Calculations on Cs<sub>2</sub>NiFeO<sub>4</sub> (C2) with the RPA on the spins' coupling (on r2SCAN+U's orbitals) yield an E<sub>AFM</sub> − E<sub>FM</sub> (RPA) of -353 meV per magnetic atom.
With the RPA on the spins' coupling (on r2SCAN+U's orbitals), we obtain for kamiokite (Fe<sub>2</sub>Mo<sub>3</sub>O<sub>8</sub>) an E<sub>AFM</sub> − E<sub>FM</sub> (RPA) of -8 meV per magnetic atom and a J<sub>RPA</sub> for the M–X–M superexchange path of -2.6 meV.
With the RPA on the spins' coupling (on r2SCAN+U's orbitals), we obtain for AgMn2InTe4 (I-42m) an E<sub>AFM</sub> − E<sub>FM</sub> (RPA) of -27 meV per magnetic atom and a J<sub>RPA</sub> for the M–X–M superexchange path of -6.8 meV.
With the RPA on the spins' coupling (on r2SCAN+U's orbitals), we obtain for SrFe<sub>4</sub>O<sub>7</sub> (P-31c) an E<sub>AFM</sub> − E<sub>FM</sub> (RPA) of -282 meV per magnetic atom.
With the RPA on the spins' coupling (on r2SCAN+U's orbitals), we obtain for KFeO<sub>2</sub> (potassium ferrite) (I-42d) an E<sub>AFM</sub> − E<sub>FM</sub> (RPA) of -312 meV per magnetic atom and a J<sub>RPA</sub> for the M–X–M superexchange path of -77.9 meV.
With the RPA on the spins' coupling (on r2SCAN+U's orbitals), we obtain for MnSiO<sub>3</sub> (manganese metasilicate) (R-3) an E<sub>AFM</sub> − E<sub>FM</sub> (RPA) of -65 meV per magnetic atom.
With the RPA on the spins' coupling (on r2SCAN+U's orbitals), we obtain for Mn<sub>2</sub>HfWO<sub>6</sub> (P1) an E<sub>AFM</sub> − E<sub>FM</sub> (RPA) of -67 meV per magnetic atom.
Calculations on Ni<sub>7</sub>Fe<sub>22</sub>O<sub>40</sub> (P-1) with the RPA on the spins' coupling (on r2SCAN+U's orbitals) yield an E<sub>AFM</sub> − E<sub>FM</sub> (RPA) of -185 meV per magnetic atom.
With the RPA on the spins' coupling (on r2SCAN+U's orbitals), we obtain for Mg2VO3 (Pmma) an E<sub>AFM</sub> − E<sub>FM</sub> (RPA) of -318 meV per magnetic atom.
Calculations on CrO(PO<sub>4</sub>) (Ama2) with the RPA on the spins' coupling (on r2SCAN+U's orbitals) yield an E<sub>AFM</sub> − E<sub>FM</sub> (RPA) of -11 meV per magnetic atom.
Calculations on LiYVO<sub>4</sub> (Pmc2<sub>1</sub>) with the RPA on the spins' coupling (on r2SCAN+U's orbitals) yield an E<sub>AFM</sub> − E<sub>FM</sub> (RPA) of -13 meV per magnetic atom.
With the RPA on the spins' coupling (on r2SCAN+U's orbitals), we obtain for ilmenite CoMnO<sub>3</sub> an E<sub>AFM</sub> − E<sub>FM</sub> (RPA) of -84 meV per magnetic atom.
Calculations on CuCrF<sub>8</sub> (Cmcm) with the RPA on the spins' coupling (on r2SCAN+U's orbitals) yield an E<sub>AFM</sub> − E<sub>FM</sub> (RPA) of -58 meV per magnetic atom.